Calculated properties

Formula  Case  Functional  Remark  Core-level Cl 2p3/2 binding energy (from the vacuum level of the adsorbate-free surface, calibrated to one measured line) [eV]
bare anatase TiO2(101)  Cl atom (bonded to Al, and to Ti of the surface) of intact adsorbed AlMe2Cl, coverage 0.86 per nm²  r²SCAN ΔSCF on r²SCAN+rVV10 geometries  its lab check passed, but had no case like this  204.00